harmonic transition-state theory on RPBE//rev-vdW-DF2 predicts that the elementary step CH3CH(CH3)OH* → CH3CH(CH2)OH* + H* on F-covered Ru(0001) with 11.8 preadsorbed F atoms per nm² (1.02 nm² cell) (remark: the barrier may be too high, as the path starts above the reactants' lowest state; any barrier to entering the layer is left out; may be too fast, as any rise to the separated fragments isn't counted) has a log10 γ (reaction probability per gas-phase collision with the surface, no blocking by the layer, 300 °C) of -19.7.

r2SCAN+rVV10//rev-vdW-DF2 predicts that the SiH3CH3* → SiH2CH3* + H* step on Si-terminated CoSi2(111) at an N,N'-diisopropylacetamidinate (iPr-amd) precoverage of 1.3 nm⁻² (1.49 nm² cell, iPr-amd: N,N'-diisopropylacetamidinate) (remark: not checked against measurements) has a ΔE_rxn (species adsorbed separately) of -1.16 eV.

DD-PBE0 on HSE06 geometries gives Si_Hf–Y_Hf in m-HfO2 (charge 0, spin 1/2, about C1 symmetry, nucleus: Hf with 7 O at 2.05 to 2.23 Å, 2.16 Å from the atom with the most spin) (remark: a lower, rearranged state exists; the isotropic part lacks core polarization) an isotropic component of the ¹⁷⁷Hf hyperfine tensor of -9.24 MHz and a ¹⁷⁷Hf dipolar HFC A_dip (A∥ = A_iso + 2A_dip) of -0.46 MHz.

r2SCAN+rVV10 predicts that HfO2 in the monoclinic P21/c phase with cation-site fractions of 3.12% Al and 3.12% Sc and a compensating O-site vacancy fraction of 1.56% (stress-free, one quasi-random Hf30AlScO63 cell) has a tr(ε^S)/3 (static, relative) of 17.2, a minimum principal value of the static relative permittivity tensor at fixed strain of 14.6, an intermediate principal static κ at fixed strain of 18.1 and a largest principal static dielectric constant at fixed strain of 19.0.

HSE06 ΔSCF on r2SCAN+rVV10 geometries predicts that an O atom (bonded to C and Al, and to Ge of the surface) of intact adsorbed AlMe2(OiPr) on bare Ge(100), with buckled dimers (p(2×2)) (coverage 0.78 per nm²) (remark: not checked against measurements) has an O 1s core-electron binding energy shift (ΔCEBE) from O bonded to both C and Al in an isolated (CH3)2AlOCH(CH3)2 molecule of -0.13 eV.

r2SCAN+rVV10 predicts that Y/Mo-codoped ZrO2 in the antipolar Pbca phase, 6.25 cation% Y and 3.12 cation% Mo (stress-free, one quasi-random Zr29Y2MoO64 cell) has an average AIM (Bader) charge of Y of 2.25 e, an average AIM (Bader) charge of Zr of 2.69 e, an average AIM (Bader) charge of Mo of 2.85 e and an average AIM (Bader) charge of O of -1.33 e.

r2SCAN+rVV10 gives CH4 on GaN(10-10) where each outermost Ga holds one OH and each outermost N holds one H (coverage 1.01 per nm², intact) a shortest nonbonded distance from H of the adsorbed species to O of the substrate surface of 2.47 angstrom and a largest change in C–H bond distance upon adsorption of 0.003 angstrom.

PW6B95-D3(BJ) on a saddle from the learned potential OrbMol-v2 predicts that the gas-phase oxidative addition MoHCp(CO)2 + N2H4 → MoH(NH2)2Cp(CO)2 (remark: not checked against measurements; DFT didn't confirm this saddle) has a singlet TS electronic energy with respect to the isolated reactants of 100.0 kJ/mol.

r2SCAN ΔSCF gives an O atom (of a hydroxyl; neighbours Ga at 1.89 Å (which has 4 O), Ga at 1.99 Å (5 O); H at 0.980 Å; 0.98 Å from the defect) at interstitial H (charge -1; as a hydroxyl; nearest metals Ga at 2.4 Å, Ga at 2.4 Å, In at 2.8 Å, Ga at 2.9 Å and Ga at 3.0 Å) in a-In–Ga–Zn–O with cation ratio In:Ga:Zn = 1:2:1 (remark: a learned potential made the glass; it may ionize in a larger cell; metals trap two of the electrons, and in HSE06 such forms are almost never as stable as charge +1; includes a lasting rearrangement of the glass; without the cell's charged background, about 0.2 eV higher per unit of positive charge) a XPS chemical shift ΔE_b of the O 1s level relative to its mean in the defect-free film of 2.12 eV.

r2SCAN molecular dynamics predicts that one impact of a neutral 75 eV Ar atom on bare W(110) (incident along the normal, aimed at a point 0.1 Å from the middle of the widest gap between the top atoms, on a line that passes 1.57 Å from W at the top and 1.73 Å from W at the top, slab at 0 K, depths below the host's highest atom, negative above it) (remark: one trajectory, not a mean) has a nearest-neighbor distance of the projectile at t = 22.2 fs of 1.66 angstrom, a nearest-neighbor distance of the projectile at t = 26.7 fs of 1.68 angstrom, a nearest-neighbor distance of the projectile at t = 31.5 fs of 1.32 angstrom, a nearest-neighbor distance of the projectile at t = 74.8 fs of 2.36 angstrom, a nearest-neighbor distance of the projectile at t = 183.5 fs of 2.67 angstrom and a nearest-neighbor distance of the projectile at t = 248.4 fs of 2.60 angstrom.

DFT-r2SCAN predicts that phosphorus trapped by the ruthenium vacancy in Al3Ru2 (space group I4/mmm, No. 139) (P next to 4 Ru and 5 Al, one Al atom moved from its own site to a site of Ru) (remark: not checked against measurements) has a binding energy of interstitial phosphorus to the vacancy excluding ZPE (positive for attraction) of 4.40 eV and an E_b of interstitial P to the vacancy (with ZPE, E_b > 0 for attraction) of 4.42 eV.

r2SCAN+rVV10 predicts that Mg-substituted Pbca Hf0.5Zr0.5O2 (antipolar orthorhombic), Mg/(all cations) = 3.12%, compensating O vacancy site fraction = 1.56% (clamped to the polar phase's (001) plane at +3% biaxial strain, in its own lowest orientation, one quasi-random Zr16Hf15MgO63 cell) has an average AIM (Bader) charge of Mg of 1.77 e, an average AIM (Bader) charge of Hf of 2.73 e, an average AIM (Bader) charge of Zr of 2.69 e and an average AIM (Bader) charge of O of -1.36 e.

HSE06 on r2SCAN geometries predicts that an O atom (bonded to 2 Ga and 1 Zn; 3.66 Å from the defect) at an O vacancy holding two H (charge 0; as two H on metals; the missing O was bonded to 3 Ga; nearest metals Ga at 2.1 Å, Ga at 2.3 Å, Ga at 2.9 Å, Zn at 3.0 Å and Ga at 3.2 Å) in a-In–Ga–Zn–O with cation ratio In:Ga:Zn = 1:4:1 (remark: such values missed their lab check; a learned potential made the glass; includes a lasting rearrangement of the glass) has a C_Q(¹⁷O) of 5.99 MHz.

r2SCAN ΔSCF on r2SCAN+rVV10 geometries gives an F atom (bonded to Ti, and to Mo of the surface; one of 3 alike) of intact adsorbed TiF4 on bare (110)-oriented molybdenum surface (coverage 0.89 per nm²) (remark: not checked against measurements) a ΔBE(F 1s) vs. F bonded to Ti in TiF4(g) (adsorbate-free surface work function Φ added) of -3.74 eV, a F 1s BE shift, initial-state part (adsorbate-free surface WF added, reference: F bonded to Ti in gas-phase TiF4) of -0.72 eV and an electronic relaxation part of the work-function-corrected fluorine 1s XPS shift vs. F attached to Ti in TiF4 vapour (Φ of the adsorbate-free surface added) of -3.02 eV.

DD-r2SCAN gives P on Al's site in wurtzite AlN (space group P63mc) (net spin 0 μB at charge 0 and 1 μB at charge -1) (remark: one charge is never the lowest (negative U); the carrier changes its orbital on the way; from an extrapolated curve; such barriers missed their lab check, and real ones can be far lower) a classical electron capture barrier at charge 0 from the configuration coordinate diagram of 0.08 eV.

ωB97M-V/SMD//B3LYP-D4 predicts that the first intermediate in the aqueous cleavage of the Si-Si bond of SiH(OH)2-SiH3 (a cluster model of silicon) by NH2O⁻ (3 further explicit waters, etchant at 1 mol/L, associative path; at this point: adduct) has a Si(central)–Si(leaving) Wiberg index of 0.88, a partial charge on the central Si from IAO population analysis of 1.24 e and an IAO atomic charge on the departing Si atom of 0.25 e.

optB88-vdW on rev-vdW-DF2 geometries predicts that an ordered monolayer of the thiol C8H18S (R-SH → RS* + ½ H2, R = octyl) on bare (111)-oriented nickel surface (3.85 molecules per nm², 1 per cell) (remark: not checked against measurements; noisy by about 0.05 eV) has a WF of the uncoated surface of 5.39 eV.

RPBE//rev-vdW-DF2 gives adsorbed nitrogen atoms on the Al/Cu-terminated η2-CuAl(001) surface, indexed with b < c < a (1.23 nm² cell) (remark: not checked against measurements; the surface itself rearranges; may be far too high, as forms that rebuild the surface were set aside) an E_form per adsorbate (mean, 8.1 nm⁻², N2(g) reference) of -0.34 eV.

optB86b-vdW on r2SCAN geometries gives Re migration by the vacancy mechanism in NbB2 (space group P6/mmm) (on Nb's site, paired with a vacancy of Nb) (remark: the same calculation in r2SCAN missed its lab check) an activation energy of diffusion at a fixed vacancy concentration of 4.88 eV.

harmonic transition-state theory on optB88-vdW//rev-vdW-DF2 gives the reaction ZrCp2Cl2* + SiCl3* → ZrCp2Cl* + SiCl4* on Si-terminated ZrSi2(021) (axes c < a < b) (remark: the same calculation in rev-vdW-DF2 missed its lab check on barriers; a lower minimum than the products' lies just after the saddle) a log10(k_rev/s⁻¹) at 300 °C, per site at unit coverages of 12.7.

r2SCAN+rVV10 predicts that wurtzite-structure AlN containing 12.5 at.% strontium and 12.5 at.% titanium relative to total cations (stress-free, one quasi-random Al36Sr6Ti6N48 cell, uniform polarization reversal through the layered hexagonal structure) has a transition-state cell volume normalized per cation site of 22.25 Å3, a c/a (TS) of 1.232 and a calculated E_g (at the transition state) of 1.6 eV.

DFT-HSE06 gives the Si vacancy near the interface of a SiO2 layer on 4H-SiC(1-100) (3.8 Å into the 4H-SiC from interface 2, at a site bonded to 4 C, Fermi level at the VBM of 4H-SiC, against Si) (remark: one site in one model; not checked against measurements) an E_f (q = -1) of 9.55 eV, an E_f (q = -2) of 11.97 eV, an E_f (q = -3) of 14.84 eV and an E_f (q = -4) of 18.17 eV.

RPBE on rescaled rev-vdW-DF2 geometries predicts that Sn in place of one Mo atom 1.2 Å below the Si-terminated hexagonal MoSi2(10-11) surface (Sn relaxes off the site) (remark: the same calculation in rev-vdW-DF2 missed its lab check on pure metals) has an E_sub (Sn replacing Mo, solid α-Sn and solid Mo references) of 1.78 eV and an energy of the impurity at this site relative to the same kind of site 4.6 Å deep (negative means more stable here) of -3.47 eV.

RPBE on rescaled r2SCAN geometries predicts that bromine trapped by the titanium vacancy in AlTi (space group P4/mmm, No. 123) (Br next to 4 Ti and 8 Al, including the vacancy's formation, Br taken from HBr with release of H2, removed Ti referred to the pure element) (remark: not checked against measurements; run without spin, though r2SCAN would give the crystal moments) has a heat of solution without zero-point correction of 2.86 eV and a solution energy E_sol with r²SCAN ZPE of 2.86 eV.